DFT results

Compound & Space group & Case & Functional & Remark & Result \\
\hline
tetragonal (P42/nmc) Hf0.5Zr0.5O2 with Y on 3.12% of the cation sites, Gd on 3.12% of the cation sites and compensating vacancies on 1.56% of the O sites & - & stress-free, one quasi-random Hf15Zr15YGdO63 cell & DFT (LDA) & not checked against measurements & smallest pseudocubic lattice constant 5.034 angstrom; intermediate-length cell edge in the pseudocubic setting 5.047 angstrom; longest pseudocubic lattice constant 5.090 angstrom \\
Si (silicon) & - & Cᵢ–Ga_Si, spin magnetic moments of 0 and 1 μB in charge states +1 and 0, respectively, metastable in charge state +1 & DD-r2SCAN & one charge would lose its carrier to a band & mass-weighted displacement ΔQ between charge states +1 and 0 0.77 amu^½ Å; largest atomic displacement between the +1 and 0 charge states 0.06 angstrom \\
amorphous In-Zn oxide (In:Zn = 1:1) & - & O atom (bonded to 2 In and 2 Zn; 3.15 Å from the defect) at an O vacancy (charge +2; the missing O was bonded to 3 In and 1 Zn; nearest metals Zn at 2.1 Å, In at 2.4 Å, In at 2.6 Å, In at 2.7 Å and Zn at 2.8 Å) & LAK on r2SCAN geometries & such values missed their lab check; a learned potential made the glass & C_Q (e²qQ/h) of ¹⁷O -1.77 MHz \\
amorphous SiO2 with 4.1 Si-CH3 per nm² & - & F atom (in C5H2F6O2; bonded to C; one of 6 alike) of reacted hexafluoroacetylacetone (enol) (turned into C6H5F6O2 (with CH3 from the slab, on Si)), coverage 0.69 per nm² & r2SCAN on r2SCAN+rVV10 geometries & one small patch, and a learned potential made the glass; other products may be lower & Bader atomic charge q(F) in the electronic ground state -0.67 e; Q_Bader of F (final state, incl. core-hole charge) 0.07 e; Bader electron gain ΔN of the adsorbate in response to core ionization (overestimates the transferred charge) 0.08; max–min spread in initial-state F 1s chemical shifts among like atoms 0.54 eV \\
a-InGaZnO₄ (cooled at 3 K/ps) with interstitial O & - & at a site where it rests at charge 0 as a peroxide ion, with O bonded to In at 2.19 Å, In at 2.22 Å, Zn at 2.26 Å, and O bonded to Ga at 2.10 Å, Zn at 2.11 Å & HSE06 (relaxed in HSE06) & a learned potential made the glass; not checked against measurements, and a related check on crystals missed; the RPA puts such levels lower in energy; one site in one model & (0/2-) defect level below the bottom of the conduction band 1.08 eV \\
Ir (iridium) & Fm3̄m & vacancy-assisted aluminum migration, substitutional on the Ir site, paired with V_Ir & PBEsol on r2SCAN geometries & the same calculation in r2SCAN missed its lab check on differences between solutes & activation energy of diffusion with equilibrium vacancies 4.44 eV; extrinsic diffusion activation energy (fixed vacancy concentration) 2.60 eV \\
amorphous H₁₂Si₁₀₈ (a-Si:H, 10 at.% H) & - & one N2 molecule, guest in the most stable position of one cell, its centre 2.48 Å from the nearest atom of the empty glass, nearest guest–host pair N–H at 2.52 Å & r2SCAN on r2SCAN+rVV10 geometries & not checked against measurements; a learned potential made the glass; for the intact gas, which may also react with the glass & solution energy (relative to the free gas, negative if bound) 0.10 eV \\
Al & Fm-3m & cleavage through a sheet of Mg on Al sites in the (111) plane, 3.63 Mg per nm² or 1 per 4 primitive cells of the plane, neutral cell, cut between atomic planes 2.30 Å apart & PBEsol on rescaled r2SCAN geometries & not checked against measurements & change in rigid work of separation per Mg atom relative to the pure crystal -0.23 eV; ideal cleavage strength (rigid separation, estimated at the opening where the r2SCAN stress peaks) 11.4 GPa; relative change in peak traction compared with the pure crystal, estimated at the r2SCAN peak opening -6.4 % \\
reactant-side complex (HfCl₄ + Si(OSiH₃)₃ → HfCl₃ + SiCl(OSiH₃)₃, gas phase) & - & doublet; second reactant: a molecular model of an E′ centre, which is a threefold Si with an unpaired electron; surface modeled: silica & ωB97X-D3(BJ) & - & length of the Hf–Cl bond that is cleaved in the reaction 2.37 angstrom; Mayer bond order for the hafnium–chlorine bond that undergoes cleavage in the reaction 0.99; r_Si–Cl (bond formed during the reaction) 3.22 angstrom; Mayer bond index of the Si-Cl bond that the reaction creates 0.08 \\
EtI adsorbed on β-Si3N4(0001) with 6.0 NH2 and 6.0 NH per nm² & - & molecularly adsorbed at 0.67 per nm² & r2SCAN+rVV10 & - & distortion energy of the surface on adsorption 0.02 eV; deformation energy of the adsorbate 0.00 eV; adsorbate-surface interaction energy E_int at the adsorbed geometry -0.49 eV; nonlocal vdW term of the adsorption energy -0.26 eV \\
amorphous Al2O3 with 7.2 OH per nm² & - & surface Al atom (bonded to 5 O, and to N of the adsorbate; 1.8 Å below the adsorbate-free surface's top heavy atom) beside intact adsorbed Mo(NMe2)4, coverage 0.90 per nm² & PBEsol ΔSCF on r2SCAN+rVV10 geometries & its lab check passed, but had no case like this; one small patch, and a learned potential made the glass; the surface is metastable, as it has a lower form; its calibration, in a metal, may not carry over; at best metastable, as a reacted form is lower & EB(Al 2p3/2) (adsorbate-free surface E_vac = 0, calibrated to one experimental line) 79.14 eV \\
hydroxylated m-ZrO₂(1̄11) surface (4.5 bridging OH/nm²) & - & reaction O-H* + MoCp2H2 → O-MoH2(C5H5)* + CpH (MoCp2H2 = bis(cyclopentadienyl)dihydridomolybdenum), cell footprint 1.33 nm², gas pressure set to 10 Pa & transition-state theory on optB88-vdW//r2SCAN+rVV10 & r2SCAN+rVV10 missed its lab check on sticking probabilities & log10 of the back-reaction rate constant in s⁻¹ at 250 °C 6.4; log10 of the reaction probability at 250 °C -9.0 \\
HfO₂ (hafnium oxide) & - & primary knock-on oxygen atom, monoclinic baddeleyite structure, axes a < b < c, β = 99°, bonded to 4 Hf, 192-atom cell at 0 K, kicked along [0.17 -1 0.28], 30° from pointing at a bonded neighbour, on a line that passes 1.1 Å from the Hf atom 1.9 Å ahead, one trajectory after a recoil of 35.7 eV & PBEsol on r2SCAN geometries & not checked against measurements & trajectory's peak potential energy above that of the defect-free crystal 22.91 eV \\
S_Mo defect 4.4 Å below the Mo(110) surface & - & - & RPBE on rescaled rev-vdW-DF2 geometries & the same calculation in rev-vdW-DF2 missed its lab check on pure metals & substitutional formation energy E_f (μ_S from gaseous H₂S minus H₂, μ_Mo from bulk solid Mo) 1.65 eV \\
a shorted capacitor of tetragonal (P4mm) KNbO3 (001) between Co-ended CoAl(001) electrodes & - & 17 cation planes thick, ending in NbO2, CsCl-type CoAl strained to fit the film, abrupt single-domain model & r2SCAN+rVV10 & not checked against measurements; carriers spilled into the film in r2SCAN+rVV10, so barriers and fields reflect a pinned band edge, not the interface & fraction of the bulk out-of-plane polarization retained at the center of the film 64 % \\
rutile germanium dioxide & P4₂/mnm & P_Ge, charge state +1, free-carrier scattering neglected, defect concentration 1 × 10²⁰ cm⁻³, directionally averaged & HSE06 (partly with r2SCAN force constants) + T-matrix and Boltzmann transport & the same calculation in r2SCAN missed its lab check on dopants that give free carriers; the defect's scattering is probably a little low & phonon thermal conductivity at 300 K with mean free paths limited to 20 nm by boundary scattering 13.7 W/(m·K); phonon thermal conductivity at 300 K with mean free paths limited to 100 nm by boundary scattering 24.1 W/(m·K); phonon thermal conductivity at 300 K with mean free paths limited to 1000 nm by boundary scattering 37.0 W/(m·K) \\
H2O/2OH defect from one additional water molecule in amorphous In-Ga-Zn-O (cation composition 4:1:1) & - & at a site beside a void where it rests at charge 0 as two hydroxyls, with O bonded to In at 2.17 Å, In at 2.22 Å, In at 2.26 Å, and O bonded to In at 2.24 Å, In at 2.24 Å & DFT-HSE06 & a learned potential made the glass; not checked against measurements, and a related check on crystals missed; one site in one model; includes a lasting rearrangement of the glass & ΔE(molecule → 2 OH) -0.24 eV \\
zirconium copper silicide (ZrCuSi₂) & P4/nmm & at the r2SCAN equilibrium geometry & DFT-HSE06 & - & a-axis ρ₀λ figure of merit in the constant-mean-free-path approximation 13.1 ×10⁻¹⁶ Ω m²; ρ₀λ product along c (constant mean free path approximation) 23.0 ×10⁻¹⁶ Ω m²; ρ0λ from the directionally averaged conductivity in the constant-mean-free-path approximation 15.3 ×10⁻¹⁶ Ω m² \\
amorphous Al₂O₃ film with TiN(001) top and bottom electrodes and 5.2 × 10¹⁴ cm⁻² of extra oxygen & - & mean line of the regular N atoms inside the electrode in a stack & LAK ΔSCF on r2SCAN geometries & one small model of the interface; the stack has a lower, rebuilt form & Fermi-level-referenced N 1s binding energy (calibrated with one measured line) 397.24 eV \\
gas-phase reaction Ti(NiPr2)4 → Ti(NiPr2)3 + NiPr2 & - & - & ωB97M-V//PBE0-D3(BJ) & not checked against measurements & bond dissociation enthalpy at 298 K 231.8 kJ mol⁻¹; ΔGr at 298 K and 1 bar 151 kJ mol⁻¹; ΔGr at 500 K and 1 bar 99 kJ mol⁻¹; ΔGr at 700 K and 1 bar 48 kJ mol⁻¹ \\
gaseous ScMe3 & - & name: trimethylscandium & binary-encounter-Bethe (BEB) theory on Hartree-Fock orbitals with an ωB97M-V threshold & not checked against measurements; Hartree-Fock's electronic state may differ from DFT's & maximum of the total ionization cross section σ_ion(E) for electron collisions 13.9 Å²; electron kinetic energy at the ionisation cross-section peak (E_peak) 68 eV \\
IrAl (CsCl prototype), Σ5 (310)[001] symmetric tilt GB, Ti on Al site & - & Al substitutional site, 1.3 Å off the boundary plane, 1 solute/0.85 nm² & DFT-r2SCAN & not checked against measurements & bulk-to-segregation-site energy difference for the solute, substitutional in bulk IrAl as reference (negative = exothermic segregation) 0.02 eV \\
La₄C₂Cl₅ & Immm & r2SCAN-optimized geometry with lattice parameters a < b < c & DFT-HSE06 & without dispersion, so weakly bound layers or chains may lie too far apart & a-axis ρ₀λ figure of merit in the constant-mean-free-path approximation 24.4 ×10⁻¹⁶ Ω m²; (ρ₀λ)_b, constant mean free path 267 ×10⁻¹⁶ Ω m²; ρ₀λ product along c (constant mean free path approximation) 3680 ×10⁻¹⁶ Ω m²; ρ0λ from the directionally averaged conductivity in the constant-mean-free-path approximation 66.7 ×10⁻¹⁶ Ω m² \\
Pca2₁ ZrO₂ with 9.38% Ca on cation sites, compensated by vacancies on 4.69% of O sites & - & fully relaxed, one Zr₂₉Ca₃O₆₁ special quasirandom structure (SQS), single-domain, x_1 along the long axis and x_3 along P, with P referenced to fluorite & DFT (LDA) & not checked against measurements; the polar phase is strongly distorted & C44 65 GPa; C55 65 GPa; C66 81 GPa \\
aqueous-phase scission of the germanium–oxygen bond in Ge(OH)₃-OGeH₃ (a molecular model for GeO₂) by HCl & - & associative route in 1 M pre-associated etchant with 3 extra explicit solvent waters & ωB97M-V/SMD//B3LYP-D4 & this method missed its lab check & Gibbs free energy of the reactant complex relative to the separated reactants at 25 °C 9.9 kJ mol⁻¹; ΔG at 25 °C from the separated reactants to the first transition state (Ge–Cl bond formation with hydrogen transfer) 12.6 kJ mol⁻¹; Gibbs free energy change for forming the intermediate adduct from the separated reactants at 25 °C 10.1 kJ mol⁻¹; Gibbs free energy of TS2 (Ge–O bond cleavage) relative to the separated reactants at 25 °C 25.6 kJ mol⁻¹; ΔG of the product complex vs. separated reactants (25 °C) 16.6 kJ mol⁻¹ \\
gas-phase dissociation GaBr3(thf) → GaBr2(thf) + Br & - & thf: tetrahydrofuran & ωB97M-V//ωB97X-D3(BJ) & not checked against measurements & ΔE_diss(0 K) 3.76 eV \\
bare copper(111) & - & RuO4 adsorbed on a full inhibitor layer of pivalic acid (bound by tBuCOOH → C5H9O2* + ½ H2; 3.4 per nm²), less one molecule per cell,, supercell area of 1.48 nm² & transition-state theory on rev-vdW-DF2//r2SCAN+rVV10 & not checked against measurements; the inhibitors move aside, over an unknown barrier; with estimated vibrations & Arrhenius activation energy for molecular desorption (250 °C) 3.03 eV; common logarithm of k_des in s⁻¹ for the molecularly adsorbed species leaving intact at 150 °C -19.1; common logarithm of k_des in s⁻¹ for the molecularly adsorbed species leaving intact at 250 °C -12.1; common logarithm of k_des in s⁻¹ for the molecularly adsorbed species leaving intact at 350 °C -7.5 \\
4H-SiC & P63mc & Zn on Si's site, 4H polytype, charge 0, spin 1, on the hexagonal site of Si, about Cs symmetry, nucleus: C with 4 Si at 1.89 to 1.90 Å, 2.95 Å from the atom with the most spin & r2SCAN on HSE06 geometries & in a test radical the isotropic part was over 25% off the all-electron value & A_iso(¹³C) 7.28 MHz; dipolar part of the ¹³C hyperfine interaction, (A∥ − A_iso)/2 2.87 MHz \\
gas-phase reaction Ni(dmap)2 + NH3 → Ni(NH2)(dmap) + Hdmap & - & dmap: 1-dimethylamino-2-propoxo & transition-state theory on PBE0-D3(BJ)//ωB97M-V & not checked against measurements; the saddle lies below the separated products; a ground state's spin is unsure; the products need a change of spin; the barrier from the reactants' complex may be much higher & log10 of the effective first-order rate constant in s⁻¹ for 100 Pa of coreactant at 200 °C -4.0; log10 of the effective first-order rate constant in s⁻¹ for 100 Pa of coreactant at 300 °C -2.9; log10 of the effective first-order rate constant in s⁻¹ for 100 Pa of coreactant at 400 °C -2.0 \\
one Au atom on a free-standing octahedral (1T) ZrS₂ monolayer missing one S atom from the upper face and a nearest S atom from the lower face & - & - & r2SCAN+rVV10 & this method missed its lab check; the empty opening is metastable & −ΔE_ads at the most stable site, relative to the free atom 4.42 eV; saddle-point energy for passing through, measured from the free-atom limit -3.15 eV; ΔE at the most stable site vs. bulk Au -0.60 eV; formation energy of the pass-through transition state, referenced to bulk Au 0.67 eV; ΔE at the most stable site, relative to an adatom on the defect-free sheet -2.78 eV; saddle-point energy for permeation through the sheet, relative to an adatom on the pristine sheet -1.51 eV \\
hcp Ru(0001) / Sc-terminated CrB-type ScSi(010) junction & - & lowest layer listed first, 9 and 4 surface cells matched, strain within 2.1%, close-packed rows parallel & r2SCAN + Landauer transport & this method missed its lab check on sharp joins of pure metals; an idealized interface; a lower structure may exist & RA 3.79 fΩ m²; electron reflection coefficient R (mean), bottom Ru side incidence 89.6 %; R̄ for electrons incident from the upper ScSi 44.0 %; G/A (Landauer) 0.1763 ×10¹⁵ S/m² \\
h-boron nitride & P6₃/mmc & Ruᵢ & DFT-HSE06 & a lower state may be missing; this method missed its lab check on levels & 300 K emission peak width (FWHM) for capture of a VBM hole by the 0 charge state 0.63 eV \\